1. PZT 50/50 (Pmm2), Sb replacing Pb, sublattice concentration 1/8: r2SCAN net μ_spin per cell 1 μ_B, highest spin magnetic moment among all atomic sites 0.162 μ_B
2. α-cristobalite-like carbon dioxide, Sb replacing C, 25% Sb doping: r2SCAN net μ_spin per cell 1 μ_B, highest spin magnetic moment among all atomic sites 0.238 μ_B
3. CuAu-ordered InGaSb2 (P-4m2), neutral F interstitial, 32-atom supercell: PBEsol (remark: doubtful) net μ_spin per cell 0.002 μ_B, highest spin magnetic moment among all atomic sites 0.000 μ_B
4. Cl3 Cs2 Na1 (P-3m1), neutral Na vacancy, 24-atom supercell: PBEsol net μ_spin per cell 0.996 μ_B, highest spin magnetic moment among all atomic sites 0.057 μ_B
5. Al1 In3 O6 (R3), Cd replacing In (site 3 of 3), sublattice concentration 1/12: r2SCAN net μ_spin per cell 0.999 μ_B, highest spin magnetic moment among all atomic sites 0.107 μ_B
6. Mo1 S1 Te3 W1 (P3m1), neutral Te vacancy (site 3 of 3), 24-atom supercell: rVV10 (remark: doubtful) net μ_spin per cell 0.122 μ_B, highest spin magnetic moment among all atomic sites 0.028 μ_B
7. tantala (Pbam), W replacing Ta, sublattice concentration 1/8: PBEsol (remark: doubtful) net μ_spin per cell 0.089 μ_B, highest spin magnetic moment among all atomic sites 0.034 μ_B
8. Al1 Fe1 O3 (R32), Mn replacing Fe, sublattice concentration 1/8: AM05+U net μ_spin per cell 0.999 μ_B, highest spin magnetic moment among all atomic sites 4.236 μ_B
9. antifluorite magnesium germanide, neutral Mg vacancy, 24-atom supercell: r2SCAN (remark: doubtful) net μ_spin per cell 0.290 μ_B, highest spin magnetic moment among all atomic sites 0.025 μ_B
10. Mo1 S2 Se2 W1 (P3m1), Fe replacing Mo, sublattice concentration 1/4: LDA net μ_spin per cell 2 μ_B, highest spin magnetic moment among all atomic sites 1.743 μ_B
11. ilmenite-type MnGeO3 (R-3), Sb substituting for Ge, 1 in 8: PBEsol net μ_spin per cell 0.926 μ_B, highest spin magnetic moment among all atomic sites 3.933 μ_B
12. actinium trichloride (P6_3/m), Sr replacing Ac, 25% Sr doping: WC (remark: doubtful: the moment doesn't fit the electron count, so bands are partly filled on this k-mesh) net μ_spin per cell 0.703 μ_B, highest spin magnetic moment among all atomic sites 0.077 μ_B
13. Al4 In1 Sb5 (Cm), Ti replacing Al (site 3 of 4), sublattice concentration 1/12: PBEsol net μ_spin per cell 0.995 μ_B, highest spin magnetic moment among all atomic sites 0.794 μ_B
14. Ga5AlN6 (P3m1), neutral Al vacancy, 48-atom cell: PBEsol (remark: doubtful: the moment doesn't fit the electron count, so bands are partly filled on this k-mesh) net μ_spin per cell 2.88 μ_B, highest spin magnetic moment among all atomic sites 0.439 μ_B
15. wurtzite mercuric sulfide (P6_3mc), Cu replacing Hg, sublattice concentration 1/18: PBE (remark: doubtful) net μ_spin per cell 0.241 μ_B, highest spin magnetic moment among all atomic sites 0.064 μ_B
16. BiSbSeTe2, Zn substituting for Bi in a sheet, 1 in 4: HSE06 (remark: doubtful) net μ_spin per cell 0.500 μ_B, highest spin magnetic moment among all atomic sites 0.059 μ_B
17. zinc metasilicate (C2/m), neutral O self-interstitial, 30-atom supercell: PBEsol net μ_spin per cell 2 μ_B, highest spin magnetic moment among all atomic sites 1.102 μ_B
18. CuPt-ordered Ga2PAs (R3m), neutral Ga vacancy (next to 3 As and 1 P), 28-atom cell: PBEsol (remark: doubtful) net μ_spin per cell 0.000 μ_B, highest spin magnetic moment among all atomic sites 0.000 μ_B
19. MgZn5O6 (R3), neutral Zn vacancy (site 2 of 3), 24-atom cell: PBEsol (remark: doubtful: the moment doesn't fit the electron count, so bands are partly filled on this k-mesh) net μ_spin per cell 1.767 μ_B, highest spin magnetic moment among all atomic sites 0.318 μ_B
20. Cd4 K1 P3 (R-3m), neutral P vacancy (4-fold site), 32-atom supercell at -3% (0001) epitaxial strain: PBE (remark: doubtful) net μ_spin per cell 0.294 μ_B, highest spin magnetic moment among all atomic sites 0.017 μ_B
21. Al3 Lu1 O6 (R3), neutral Al vacancy (site 2 of 3), 40-atom supercell: WC net μ_spin per cell 3 μ_B, highest spin magnetic moment among all atomic sites 0.381 μ_B
22. In1 N6 Sc3 Y2 (C2/m), neutral Sc vacancy (site 1 of 2), 24-atom supercell: r2SCAN net μ_spin per cell 2.982 μ_B, highest spin magnetic moment among all atomic sites 0.325 μ_B
23. Mo1 Se4 W1 (P-6m2), As replacing Se (next to 3 Mo), sublattice concentration 1/16: HSE06 (remark: doubtful) net μ_spin per cell 0.500 μ_B, highest spin magnetic moment among all atomic sites 0.149 μ_B
24. Se5 Te3 W4 (P3m1), Sb replacing Se (site 3 of 5), sublattice concentration 1/15: optB86b-vdW (remark: doubtful) net μ_spin per cell 0.001 μ_B, highest spin magnetic moment among all atomic sites 0.000 μ_B
25. Al1 In1 N3 Sc1 (P-3m1), Ti replacing Sc, sublattice concentration 1/8: r2SCAN net μ_spin per cell 0.934 μ_B, highest spin magnetic moment among all atomic sites 0.497 μ_B
26. O15 Sr5 Ti4 Zr1 (R-3m), neutral Ti vacancy (site 2 of 2), 25-atom supercell: PBEsol net μ_spin per cell 3.998 μ_B, highest spin magnetic moment among all atomic sites 0.450 μ_B
27. As2 In3 P1 (I-4m2), neutral As vacancy, 30-atom supercell at -1.5% (001) epitaxial strain: PBEsol (remark: doubtful) net μ_spin per cell 0.306 μ_B, highest spin magnetic moment among all atomic sites 0.017 μ_B
28. Cd1 Mg1 O3 Zn1 (P3m1), N replacing O (site 5 of 6), sublattice concentration 1/18: PBEsol net μ_spin per cell 0.957 μ_B, highest spin magnetic moment among all atomic sites 0.463 μ_B
29. silicon dioxide (P1), Bi replacing Si (site 3 of 4), 25% Bi doping: PBE net μ_spin per cell 1 μ_B, highest spin magnetic moment among all atomic sites 0.260 μ_B
30. Mg1 O2 Zn1 (P3m1), neutral Zn vacancy (site 3 of 3), 48-atom supercell: AM05 (remark: doubtful: the moment doesn't fit the electron count, so bands are partly filled on this k-mesh) net μ_spin per cell 1.857 μ_B, highest spin magnetic moment among all atomic sites 0.226 μ_B
31. chalcopyrite MgSiAs2 (I-42d), neutral Mg-on-Si antisite, 32-atom cell: r2SCAN (remark: doubtful: the moment doesn't fit the electron count, so bands are partly filled on this k-mesh) net μ_spin per cell 1.854 μ_B, highest spin magnetic moment among all atomic sites 0.131 μ_B
32. tetragonal BTO, neutral Ti vacancy, 30-atom supercell at -2.4% (001) epitaxial strain: PBE net μ_spin per cell 4 μ_B, highest spin magnetic moment among all atomic sites 0.504 μ_B